{"formula": "cubic Tb₂Ge₂O₇", "sg": "Fd3̄m", "xc": "DFT-r2SCAN", "largest eigenvalue of κ_lat (r2SCAN, phonon BTE, T = 300 K) [W/mK]": 5.96}
{"formula": "monoclinic IrGdSr₂O₆", "sg": "C2/m", "xc": "DFT-HSE06", "theoretical Eg (direct) [eV]": 0.96}
{"formula": "Zr5Al3N", "sg": "P63/mcm", "case": "(21-32) surface", "xc": "DFT-r2SCAN", "specific surface energy [J/m^2]": 1.9}
{"formula": "orthorhombic Ga₄Mg₂La", "sg": "Immm", "xc": "phonons alone in r2SCAN, at 300 K", "electronic mean free path ℓ at T = 300 K from r²SCAN, with any spin–orbit coupling correction included [nm]": 6.1, "resistivity due to electron-phonon scattering at 300 K [μΩ·cm]": 33.95}
{"formula": "monoclinic TaInO₃ (0 0 1) surface", "sg": "C2/m", "xc": "r2SCAN+rVV10", "IP [eV]": 5.2}
{"formula": "orthorhombic NdSb₂", "sg": "Cmce", "xc": "r2SCAN+rVV10", "bulk elastic modulus [GPa]": 63}
{"formula": "trigonal AlGaAg₂O₄", "sg": "P3̄m1", "xc": "DFT-r2SCAN", "largest eigenvalue of κ_lat (r2SCAN, phonon BTE, T = 300 K) [W/mK]": 27.91, "κL(isotopically pure)/κL(natural) − 1 (r2SCAN, 300 K) [%]": 1.71}
{"formula": "hexagonal Cr₆ZrSi₆", "sg": "P6/mmm", "xc": "DFT-r2SCAN", "bulk elastic modulus [GPa]": 214}
{"formula": "orthorhombic ZnMg₃Li", "sg": "Cmcm", "xc": "DFT-r2SCAN", "ρ_calc [g/cm³]": 2.59, "formation energy with respect to competing phases [meV per atom]": 15, "E_coh [eV/atom]": 1.74, "DOS at the Fermi level [per eV per atom]": 0.23}
{"formula": "Na2Se2", "sg": "P63/mmc", "case": "(21-30) surface", "xc": "DFT-r2SCAN", "specific surface energy [J/m^2]": 0.4}
{"formula": "hexagonal V₃Ta₂Ge", "sg": "P6₃/mmc", "xc": "Ziman's formula (on r2SCAN's electron-phonon coupling, with PBEsol's spin-orbit correction)", "temperature coefficient of the phonon-limited resistivity at 300 K (r2SCAN, with any spin-orbit correction) [% per K]": 0.371}
{"formula": "trigonal Hf₂ScC₃", "sg": "P3̄m1", "xc": "DFT-r2SCAN", "E_form [eV/atom]": -0.8}